First-principles data

WMoSe4, sheet by GGA-PBEsol => theoretical VBM–CBM gap 1.55 eV
B$_{2}$AlAsSb$_{2}$ in P3m1, P-for-As substitution ($\mathrm{P_{As}}$), 1 in 4 by GGA-PBEsol => substitution energy -0.57 eV
α-HGaO2 in Pnma, (010) surface, 7.4 Å film by revTPSS => EA 3.87 eV
MgCdTe2 in P3m1, (11-20) surface, 9.2 Å film by r²SCAN => E$_{vac}$ − E$_{VBM}$ 5.93 eV